transition-state theory on rev-vdW-DF2//r2SCAN+rVV10 run on W(110) (clean surface), reaction [C5H7O2]* + Ru(tmm)(CO)3 → [C5H7O2]Ru(tmm)(CO)2* + CO (Ru(tmm)(CO)3 = tricarbonyl(trimethylenemethane)ruthenium) at a full inhibitor layer of acetylacetone (enol) (bound by Hacac → C5H7O2* + ½ H2; 2.7 per nm²), A = 1.48 nm², P = 10 Pa (remark: not checked against measurements; a higher saddle may lie on the way; from a constrained structure, not a true saddle; the product can fall back, so it assumes a further step that takes 1 s; the top may be a constrained point on the way into the layer; with estimated vibrations) finished: log10 of the net rate per site in s⁻¹ at 150 °C, ignoring competing reactions = -29.7, log10 of the net rate per site in s⁻¹ at 250 °C, ignoring competing reactions = -24.7, log10 of the net rate per site in s⁻¹ at 350 °C, ignoring competing reactions = -21.2
transition-state theory on optB88-vdW//r2SCAN+rVV10 run on amorphous HfO2 surface with an OH density of 6.7 nm⁻², reaction O-H* + HfCl4 → O-HfCl3* + HCl at a full inhibitor layer of methanethiol (bound by MeSH + OH* → CH3S* + H2O; 3.3 per nm²), A = 1.19 nm², P = 10 Pa (remark: not checked against measurements; one patch of a glass that a learned potential made; with estimated vibrations) finished: log10 of the net rate per site in s⁻¹ at 150 °C, ignoring competing reactions = 4.2, log10 of the net rate per site in s⁻¹ at 250 °C, ignoring competing reactions = 4.1, log10 of the net rate per site in s⁻¹ at 350 °C, ignoring competing reactions = 4.1
transition-state theory on HSE06-D3(BJ)//r2SCAN+rVV10 run on amorphous SiO2 surface with an OH density of 4.1 nm⁻², reaction O-H* + HfCl4 → O-HfCl3* + HCl at a full inhibitor layer of phenylphosphonic acid (bound by PhPO3H2 + OH* → PC6H6O3* + H2O; 3.4 per nm²), less one molecule per cell,, A = 1.45 nm², P = 10 Pa (remark: not checked against measurements; one patch of a glass that a learned potential made; the slab has a lower form; with estimated vibrations) finished: log10 of the net rate per site in s⁻¹ at 150 °C, ignoring competing reactions = -6.8, log10 of the net rate per site in s⁻¹ at 250 °C, ignoring competing reactions = -3.0, log10 of the net rate per site in s⁻¹ at 350 °C, ignoring competing reactions = -0.4
transition-state theory on optB88-vdW//r2SCAN+rVV10 run on bare TiN(100), reaction Ru(tmm)(CO)3 → Ru(tmm)(CO)2* + CO* (Ru(tmm)(CO)3 = tricarbonyl(trimethylenemethane)ruthenium) at a full inhibitor layer of pinacolborane (bound by HBpin → HBpin*; 2.2 per nm²), 1.78 nm² cell, gas at 10 Pa (remark: not checked against measurements; from a constrained structure, not a true saddle; the product can fall back, so it assumes a further step that takes 1 s; with estimated vibrations) finished: log10 of the net rate per site in s⁻¹ at 150 °C, ignoring competing reactions = -18.5, log10 of the net rate per site in s⁻¹ at 250 °C, ignoring competing reactions = -17.5, log10 of the net rate per site in s⁻¹ at 350 °C, ignoring competing reactions = -16.9